Computed values

formula & space group & system & method & average outward displacement of the defect's nearest neighbors [Å] & maximum host-atom displacement Δr$_{max}$ [Å] \\
\hline
Ti$_3$Ga$_5$ & Pmmm, orthorhombic & neutral Ga-site vacancy (V$_{\mathrm{Ga}}$) (site 4 of 4), periodic cell with 32 atoms & r²SCAN & -0.031 & 0.124 \\
MgInBr3 & Pnma & neutral Mg vacancy, 40-atom cell & r²SCAN & 0.206 & 1.352 \\
Nb$_6$PtGe & Pm$\bar{3}$, cubic & neutral Nb on the Ge site (Nb$_{\mathrm{Ge}}$), periodic cell with 32 atoms & r²SCAN & 0.045 & 0.054 \\
HfSn2S3Se3 & R3 & neutral Hf vacancy, 36-atom cell & r²SCAN+D3(BJ) & -0.023 & 0.078 \\
CdBiS2Cl & C2/m & neutral Bi-on-Cd antisite (next to 6 S), 30-atom cell & r²SCAN & 0.087 & 0.143 \\
In7PAs4Sb2 & P1 & neutral As-on-In antisite (site 4 of 7), 28-atom cell & r²SCAN & -0.018 & 0.027 \\
Mg$_3$GeSi$_4$N$_8$ & C2, monoclinic & neutral Mg on the Si site (Mg$_{\mathrm{Si}}$) (site 2 of 3), periodic cell with 32 atoms & r²SCAN & 0.257 & 0.532 \\
Ta$_5$W & Cmmm, orthorhombic & neutral W-site vacancy (V$_{\mathrm{W}}$), periodic cell with 24 atoms & r²SCAN & -0.100 & 0.134 \\